## Hg2SnGeAs4 in I-4
r2SCAN+rVV10 results
principal component of the electric field gradient at the arsenic site: -11.4 ×10²¹ V/m²
asymmetry parameter of the electric field gradient at As: 0.80
unsigned quadrupole coupling constant (QCC) of As: 85.6 MHz
As NQR frequency ν_NQR (highest line): 47.2 MHz

## Zr2Ti3Rh in R-3m
r²SCAN results
shortest Ti–Rh bond length: 2.58 angstrom
NN Zr–Zr separation: 2.99 angstrom

## MnCo3N in Pm-3m
r²SCAN results
principal component of the electric field gradient at the manganese site: 0.00 ×10²¹ V/m²
principal component of the electric field gradient at the cobalt site: 0.62 ×10²¹ V/m²
asymmetry parameter of the electric field gradient at Co: 0.00
unsigned quadrupole coupling constant (QCC) of Co: 6.25 MHz
Co NQR frequency ν_NQR (highest line): 1.34 MHz
principal component of the electric field gradient at the nitrogen site: 0.00 ×10²¹ V/m²

## Ca6Au5As in Immm
r²SCAN results
reflectance at 450 nm: 44 %
reflectance at 550 nm: 55 %
reflectance at 633 nm: 54 %
reflectance at 650 nm: 56 %